Calculated properties

| formula | space group | case | method | lowest ω_opt(Γ) (< 0 if imaginary) [cm-1] |
|---|---|---|---|---|
| TiRuNiAl | F-43m, cubic | constrained to the TiFeNiAl lattice | r²SCAN | 229.9 |